Simulation summary

As measured, ZnS (phase not stated) has an ionisation energy of 7.6 eV. With DFT-PBE, we obtain for a (11$\bar{2}$0)-oriented surface of 2H-ZnS (film thickness 3.8 Å) an ionization energy of 6.31 eV.

Calculations on a nanosheet of rhombohedral Ga$_2$TeSe [#160] (2 layers thick) with r²SCAN+rVV10 (remark: doubtful) yield an ionization energy of 5.70 eV.